[r²SCAN] BiSnIrO6 (P-31c): volume = 13 Å³/atom